Calculated properties

Crystal; Case; Theory; Remark; Net Si growth per cycle (100 °C) [atoms/nm²]; Net Ti growth per cycle (100 °C) [atoms/nm²]; Net Si growth per cycle (300 °C) [atoms/nm²]; Net Ti growth per cycle (300 °C) [atoms/nm²]; Net Si growth per cycle (400 °C) [atoms/nm²]; Net Ti growth per cycle (400 °C) [atoms/nm²]
thermal atomic layer deposition of Ti₅Si₃ from Ti(N(CH₃)₂)4, SiH₄ and H₂ (pulsed in that order) on Ti₅Si₃(0001) terminated by both Si and Ti; doses: 10 Pa for 2 s then 100 Pa for 10 s then 100 Pa for 10 s, with 5 s purges; a mean-field microkinetic model on RPBE//rev-vdW-DF2 (worse than guessing on published processes); "this model missed its lab check; the model has no sink for the precursor's carbon, so any that stays limits growth; no growth of Ti5Si3; that may be false, as this functional puts deposition too far uphill"; 0.00; 0.00; 0.00; 0.00; 0.00; 0.00